Simulation summary

- NaBa3BiO6 in R-3c: r2SCAN G-modulus 40 GPa, E-modulus 104 GPa
- Bi7TcSb24Se48 in P1, No. 1: r2SCAN+rVV10 G-modulus 10 GPa, E-modulus 26 GPa